First-principles data

1. trisilylamine adsorbed on bare monoclinic HfO2(-111), coverage 0.76 per nm², intact: r2SCAN+rVV10 (remark: at best metastable, as a reacted form is lower in r2SCAN+rVV10) surface preparation energy (distortion to the adsorption geometry) 1.21 eV, E(adsorbate in adsorbed geometry) − E(relaxed free adsorbate) 2.75 eV, interaction energy (E$_{int}$) of the distorted fragments, adsorbate and surface -5.82 eV, E$_{c}$^nl contribution to E$_{ads}$ -0.65 eV
2. adsorbed WCl$_{6}$ on a bare monoclinic ZrO$_{2}$ ($\bar{1}$11) surface, coverage 0.75 per nm², intact: r2SCAN+rVV10 (remark: at best metastable, as a reacted form is lower in r2SCAN+rVV10; a bond of the surface opens) surface preparation energy (distortion to the adsorption geometry) 2.51 eV, E(adsorbate in adsorbed geometry) − E(relaxed free adsorbate) 3.53 eV, interaction energy (E$_{int}$) of the distorted fragments, adsorbate and surface -7.80 eV, E$_{c}$^nl contribution to E$_{ads}$ -0.70 eV
3. EtCOOH adsorbed on bare θ-TaN(0001), ending in Ta, coverage 1.12 per nm², intact: r2SCAN+rVV10 (remark: the surface is metastable, as it has a lower form; at best metastable, as a reacted form is lower in r2SCAN+rVV10) surface preparation energy (distortion to the adsorption geometry) 0.15 eV, E(adsorbate in adsorbed geometry) − E(relaxed free adsorbate) 4.56 eV, interaction energy (E$_{int}$) of the distorted fragments, adsorbate and surface -7.63 eV, E$_{c}$^nl contribution to E$_{ads}$ -0.49 eV
4. Ga(NMe2)3 adsorbed on amorphous InGaZnO4 with 6.9 OH per nm², coverage 0.86 per nm², intact: r2SCAN+rVV10 (remark: one small patch, and a learned potential made the glass; the surface is metastable, as it has a lower form; a bond of the surface opens) surface preparation energy (distortion to the adsorption geometry) 2.26 eV, E(adsorbate in adsorbed geometry) − E(relaxed free adsorbate) 1.62 eV, interaction energy (E$_{int}$) of the distorted fragments, adsorbate and surface -6.78 eV, E$_{c}$^nl contribution to E$_{ads}$ -0.66 eV
5. W(CO)$_{6}$ precursor or reactant on a dried a-SiO$_{2}$ film surface with strained, exposed Si and 1.4 free OH/nm², coverage 0.69 per nm², intact: r2SCAN+rVV10 (remark: one small patch, and a learned potential made the glass; the surface is metastable, as it has a lower form) surface preparation energy (distortion to the adsorption geometry) 0.02 eV, E(adsorbate in adsorbed geometry) − E(relaxed free adsorbate) 0.05 eV, interaction energy (E$_{int}$) of the distorted fragments, adsorbate and surface -0.75 eV, E$_{c}$^nl contribution to E$_{ads}$ -0.51 eV
6. WCl$_{5}$ on the chlorinated rutile TiO$_{2}$(110) surface carrying 2.6 terminal and 2.6 bridging Cl atoms per nm², coverage 0.87 per nm², intact: r2SCAN+rVV10 (remark: the gap nearly closes, so it's sensitive to the cell and method) surface preparation energy (distortion to the adsorption geometry) 0.80 eV, E(adsorbate in adsorbed geometry) − E(relaxed free adsorbate) 0.85 eV, interaction energy (E$_{int}$) of the distorted fragments, adsorbate and surface -2.85 eV, E$_{c}$^nl contribution to E$_{ads}$ -0.58 eV, ΔZPE_ads 0.03 eV, highest normal-mode wavenumber of the adsorbate in the harmonic approximation 405 cm^-1
7. Cl/AlN(10$\bar{1}$0) (atomic adsorption, surface precovered with one OH per top Al and one H per top N), coverage 1.08 per nm²: r2SCAN+rVV10 (remark: the surface is metastable, as it has a lower form) surface preparation energy (distortion to the adsorption geometry) 0.17 eV, interaction energy (E$_{int}$) of the distorted fragments, adsorbate and surface -1.02 eV, E$_{c}$^nl contribution to E$_{ads}$ -0.13 eV, ΔZPE_ads 0.02 eV, highest normal-mode wavenumber of the adsorbate in the harmonic approximation 172 cm^-1
8. HCl/GaN(10$\bar{1}$0)-(NH$_{2}$,H) with one NH$_{2}$ on every top Ga and one H on every top N, coverage 1.01 per nm², intact: r2SCAN+rVV10 (remark: at best metastable, as a reacted form is lower in r2SCAN+rVV10) surface preparation energy (distortion to the adsorption geometry) 0.01 eV, E(adsorbate in adsorbed geometry) − E(relaxed free adsorbate) 0.00 eV, interaction energy (E$_{int}$) of the distorted fragments, adsorbate and surface -0.22 eV, E$_{c}$^nl contribution to E$_{ads}$ -0.11 eV, ΔZPE_ads 0.04 eV, highest normal-mode wavenumber of the adsorbate in the harmonic approximation 2910 cm^-1
9. Ti(NMe2)4 adsorbed on bare Cu(111), coverage 0.67 per nm², intact: r2SCAN+rVV10 surface preparation energy (distortion to the adsorption geometry) 0.37 eV, E(adsorbate in adsorbed geometry) − E(relaxed free adsorbate) 1.09 eV, interaction energy (E$_{int}$) of the distorted fragments, adsorbate and surface -3.09 eV, E$_{c}$^nl contribution to E$_{ads}$ -1.11 eV
10. H2O adsorbed on bare TiN(111), ending in Ti, coverage 1.08 per nm², intact: r2SCAN+rVV10 (remark: the slab's magnetism is unchecked; the slab's magnetism is probably much exaggerated; at best metastable, as a reacted form is lower in r2SCAN+rVV10) surface preparation energy (distortion to the adsorption geometry) 0.04 eV, E(adsorbate in adsorbed geometry) − E(relaxed free adsorbate) 0.01 eV, interaction energy (E$_{int}$) of the distorted fragments, adsorbate and surface -0.94 eV, E$_{c}$^nl contribution to E$_{ads}$ -0.12 eV, ΔZPE_ads 0.06 eV, highest normal-mode wavenumber of the adsorbate in the harmonic approximation 3683 cm^-1
11. EtOH adsorbed on a free sheet of graphene, coverage 0.77 per nm², intact: r2SCAN+rVV10 surface preparation energy (distortion to the adsorption geometry) 0.00 eV, E(adsorbate in adsorbed geometry) − E(relaxed free adsorbate) 0.00 eV, interaction energy (E$_{int}$) of the distorted fragments, adsorbate and surface -0.29 eV, E$_{c}$^nl contribution to E$_{ads}$ -0.17 eV
12. atomic F adsorbed on Si(111), with one OH on each top Si atom, coverage 0.87 per nm²: r2SCAN+rVV10 (remark: an idealized termination; a bond of the surface opens) surface preparation energy (distortion to the adsorption geometry) 2.06 eV, interaction energy (E$_{int}$) of the distorted fragments, adsorbate and surface -5.86 eV, E$_{c}$^nl contribution to E$_{ads}$ -0.09 eV, ΔZPE_ads 0.06 eV, highest normal-mode wavenumber of the adsorbate in the harmonic approximation 811 cm^-1